Calculations on Al substituting for Ni at the asymmetric 35.4° grain boundary (1 -4 1)/(-11 -4 5) (Σ27) in CsCl-type NiAl (lowest arrangement found, 7.66 antisite atoms per nm²) with r2SCAN + Landauer transport (remark: this method missed its lab check on pure metals' clean boundaries; includes any change in the boundary's own structure; may depend on the cell's size) yield an excess specific resistance relative to the clean boundary of 0.541 fΩ m².
Calculations on Ti at the (11-21)[1-100] symmetric tilt grain boundary in hcp Ru (substituting for Ru, 1.19 solute atoms per nm²) with PBEsol + Landauer transport (remark: the same calculation in r2SCAN missed its lab check on pure metals' clean boundaries; may not be converged) yield an excess specific resistance relative to the clean boundary of 0.062 fΩ m², a specific resistance (resistance × area) of 0.459 fΩ m², a R̄ of 41.7 % and a Landauer G/A of 0.9090 ×10¹⁵ S/m².
With r2SCAN + Landauer transport, we obtain for B at the Σ11(113)[1-10] STGB in bcc Mo (interstitial solute, areal density 1.01 nm⁻²) (remark: this method missed its lab check on pure metals' clean boundaries; may not be converged; the boundary changed form in its last relaxation) an excess specific resistance relative to the clean boundary of -0.019 fΩ m², a specific resistance (resistance × area) of 0.839 fΩ m², a R̄ of 50.6 % and a Landauer G/A of 0.6030 ×10¹⁵ S/m².
Calculations on Sn substituting for Cu at the (101)[010] symmetric tilt grain boundary in θ-CuAl2 (1.08 solute atoms per nm²) with PBEsol + Landauer transport (remark: the same calculation in r2SCAN missed its lab check on pure metals' clean boundaries; a lower structure of the clean boundary exists; may not be converged) yield an excess specific resistance relative to the clean boundary of 0.093 fΩ m², a specific resistance (resistance × area) of 0.730 fΩ m², a R̄ of 42.5 % and a Landauer G/A of 0.5816 ×10¹⁵ S/m².
Calculations on interstitial O at the Σ11 (113)[1-10] symmetric tilt grain boundary in L12 Al3Sc (GB solute coverage = 0.9 atoms nm⁻²) with LAK + Landauer transport (remark: the same calculation in r2SCAN missed its lab check on pure metals' clean boundaries; may not be converged) yield an excess specific resistance relative to the clean boundary of -0.010 fΩ m², a specific resistance (resistance × area) of 1.77 fΩ m², a R̄ of 50.2 % and a Landauer G/A of 0.2842 ×10¹⁵ S/m².
Calculations on interstitial C at the Σ7 (321)[-111] symmetric tilt grain boundary in CsCl-type RuAl (GB solute coverage = 3.0 atoms nm⁻²) with PBEsol + Landauer transport (remark: the same calculation in r2SCAN missed its lab check on pure metals' clean boundaries; the functionals differ widely on the added resistance; may not be converged) yield an excess specific resistance relative to the clean boundary of 0.040 fΩ m², a specific resistance (resistance × area) of 1.11 fΩ m², a R̄ of 60.2 % and a Landauer G/A of 0.5443 ×10¹⁵ S/m².
Calculations on O at the Σ19 (331)[1-10] symmetric tilt grain boundary in fcc Cu (interstitial, 3.59 solute atoms per nm²) with LAK + Landauer transport (remark: the same calculation in r2SCAN missed its lab check on pure metals' clean boundaries; the solute changed the boundary's structure; may not be converged) yield an excess specific resistance relative to the clean boundary of 0.151 fΩ m², a specific resistance (resistance × area) of 0.415 fΩ m², a R̄ of 32.4 % and a Landauer G/A of 0.7811 ×10¹⁵ S/m².
With PBEsol + Landauer transport, we obtain for B substituting for Si at the (011) twin boundary in C54 TiSi2 (3.53 solute atoms per nm², with a the shortest axis and c the longest) (remark: the same calculation in r2SCAN missed its lab check on pure metals' clean boundaries; may not be converged) an excess specific resistance relative to the clean boundary of 0.015 fΩ m², a specific resistance (resistance × area) of 0.799 fΩ m², a R̄ of 32.8 % and a Landauer G/A of 0.4107 ×10¹⁵ S/m².
With r2SCAN + Landauer transport, we obtain for interstitial N at the (112)[1-10] symmetric tilt grain boundary in C11b MoSi2 (GB solute coverage = 1.22 atoms nm⁻²) (remark: this method missed its lab check on pure metals' clean boundaries; may not be converged; sensitive to the cell, as the crystal has few channels) an excess specific resistance relative to the clean boundary of 18.7 fΩ m², a specific resistance (resistance × area) of 33.6 fΩ m², a R̄ of 81.3 % and a Landauer G/A of 0.02423 ×10¹⁵ S/m².
With PBEsol + Landauer transport, we obtain for the bcc W Σ7(321)[-111] symmetric tilt GB with C solute (interstitial solute, areal density 1.06 nm⁻²) (remark: the same calculation in r2SCAN missed its lab check on pure metals' clean boundaries; may not be converged) an excess specific resistance relative to the clean boundary of 0 fΩ m², a specific resistance (resistance × area) of 1.10 fΩ m², a R̄ of 50.1 % and a Landauer G/A of 0.4556 ×10¹⁵ S/m².
With LAK + Landauer transport, we obtain for C substituting for Si at the Σ11 (113)[1-10] symmetric tilt grain boundary in fluorite CoSi2 (2.13 solute atoms per nm²) (remark: the same calculation in r2SCAN missed its lab check on pure metals' clean boundaries) an excess specific resistance relative to the clean boundary of 0.13 fΩ m², a specific resistance (resistance × area) of 2.18 fΩ m², a R̄ of 63.4 % and a Landauer G/A of 0.2911 ×10¹⁵ S/m².
With LAK + Landauer transport, we obtain for Ru at the Σ11 (113)[1-10] symmetric tilt grain boundary in fcc Rh (substituting for Rh, 1.19 solute atoms per nm²) (remark: the same calculation in r2SCAN missed its lab check on pure metals' clean boundaries; the solute hardly binds there; the solute's site lies off the boundary plane; may not be converged) an excess specific resistance relative to the clean boundary of 0.014 fΩ m², a specific resistance (resistance × area) of 0.200 fΩ m², a R̄ of 32.3 % and a Landauer G/A of 1.612 ×10¹⁵ S/m².
With r2SCAN + Landauer transport, we obtain for Cl at the Σ5 (310)[001] symmetric tilt grain boundary in fcc Ir (replacing Ir, 4.28 solute atoms per nm²) (remark: this method missed its lab check on pure metals' clean boundaries; the solute changed the boundary's structure; the functionals differ widely on the added resistance; may not be converged) an excess specific resistance relative to the clean boundary of 0.148 fΩ m², a specific resistance (resistance × area) of 0.937 fΩ m², a R̄ of 65.7 % and a Landauer G/A of 0.7013 ×10¹⁵ S/m².
Calculations on magnesium at the symmetric [1-10] tilt boundary Σ3 (112) of fcc aluminum (replacing Al, 5.12 solute atoms per nm²) with r2SCAN + Landauer transport (remark: this method missed its lab check on pure metals' clean boundaries; the solute changed the boundary's structure; may not be converged) yield an excess specific resistance relative to the clean boundary of 0.014 fΩ m², a specific resistance (resistance × area) of 0.353 fΩ m², a R̄ of 33.3 % and a Landauer G/A of 0.9446 ×10¹⁵ S/m².
Calculations on Cu replacing Si at a (110) twin boundary in NiSi (MnP-type) (GB solute coverage = 1.47 atoms nm⁻²) with LAK + Landauer transport (remark: the same calculation in r2SCAN missed its lab check on pure metals' clean boundaries; may not be converged) yield an excess specific resistance relative to the clean boundary of 0.090 fΩ m², a specific resistance (resistance × area) of 1.27 fΩ m², a R̄ of 43.3 % and a Landauer G/A of 0.3399 ×10¹⁵ S/m².